DFT results

Calculations on GaBrI2 (C2/m) with rVV10 (remark: doubtful) yield a reciprocal of the direction-averaged inverse hole effective mass of 0.923 m0.
With DFT-r2SCAN, we obtain for B2CaO6Si (R-3) a reciprocal of the direction-averaged inverse hole effective mass of 2.689 m0.
With DFT-PBEsol, we obtain for As2BaLi4 (R-3m) a reciprocal of the direction-averaged inverse hole effective mass of 0.378 m0, a Voigt–Reuss–Hill shear modulus of 29.91 GPa, an aggregate Young's modulus Y (VRH) of 70.88 GPa, a stiffness matrix element C11 of 86.31 GPa and a stiffness matrix element C12 of 15.73 GPa.
With DFT-r2SCAN, we obtain for CdPb3SeTe3 (R3m) a reciprocal of the direction-averaged inverse hole effective mass of 0.275 m0.
With DFT-r2SCAN, we obtain for Lu5O12WY (P1) (remark: doubtful) a reciprocal of the direction-averaged inverse hole effective mass of 2.198 m0.
With rVV10, we obtain for ordered In0.25Al0.75Te0.25Se0.75 (Cm) a reciprocal of the direction-averaged inverse hole effective mass of 0.281 m0, a Voigt–Reuss–Hill shear modulus of 14.96 GPa, an aggregate Young's modulus Y (VRH) of 38.00 GPa, a frequency of the highest optical mode at Γ in the computed cell of 406.6 cm-1 and a polycrystalline Poisson's ratio ν (Hill average) of 0.270.
With DFT (LDA), we obtain for ordered K0.5Na0.5CaIBr2 (Amm2) (remark: doubtful) a reciprocal of the direction-averaged inverse hole effective mass of 1.080 m0.
Calculations on AsH3K3Na3Sb2 (R3) with DFT-PBEsol yield a reciprocal of the direction-averaged inverse hole effective mass of 0.728 m0, a Voigt–Reuss–Hill shear modulus of 7.08 GPa, an aggregate Young's modulus Y (VRH) of 18.44 GPa, a frequency of the highest optical mode at Γ in the computed cell of 1896 cm-1, a mixing energy relative to KNaSbH and KNaAsH in the P3m1 structure of 1.990 meV/atom and a polycrystalline Poisson's ratio ν (Hill average) of 0.303.